r2SCAN+rVV10 run on tetragonal (P42/nmc) HfO2 with Al on 12.5% of the cation sites and compensating vacancies on 3.12% of the O sites, with the dopants filling adjacent cation planes in turn, normal to the polar phase's c axis, stress-free, Hf28Al4O62 cell (remark: the tetragonal cell is distorted, and is tetragonal only on average) finished: mass per unit volume = 9.638 g/cm^3, effective phonon frequency of the polar modes = 266 cm-1
DFT-HSE06 run on ZrAu4 (space group No. 62), DFT-r2SCAN optimised structure, b0 < a0 < c0 finished: mean Fermi velocity vF = 6.20 ×10⁵ m/s
RPBE//rev-vdW-DF2 run on formation of 2 CH2* from adsorbed C2H4 on the Si-terminated (011) facet of PtSi (axis lengths c > a > b) finished: Ea from the adsorbed reactant = 2.34 eV, TS energy vs. gas-phase reactant = 1.02 eV
r2SCAN ΔSCF on r2SCAN+rVV10 geometries run on Si(100)-(2×1):H with H–Si–Si–H dimers, surface Si atom (bonded to 3 Si; 2.7 Å below the adsorbate-free surface's top heavy atom; one of 2 alike) beside intact adsorbed CH2, adsorbed at an areal density of 0.85/nm² (remark: at best metastable, as a reacted form is lower; a bond of the surface opens) finished: initial-state term of ΔEB(Si 2p3/2) relative to the substrate line = 0.06 eV